{"formula": "C8H16Cl2S2Se", "sg": "C2/c", "xc": "r²SCAN + spin-orbit coupling", "r2SCAN+SOC band gap [eV]": 2.49}
{"formula": "CsAuBrCl₂", "sg": "I4/mmm", "xc": "r²SCAN + spin-orbit coupling", "r2SCAN+SOC band gap [eV]": 0.62}